Calculated properties

ωB97M-V//ωB97X-D3(BJ) predicts that the gas-phase dissociative ionization e⁻ + Ir(O2CH)2 → Ir(O2CH)⁺ + O2CH + 2 e⁻ (remark: not checked against measurements) has an E_th (thermochemical, 0 K) of 13.09 eV.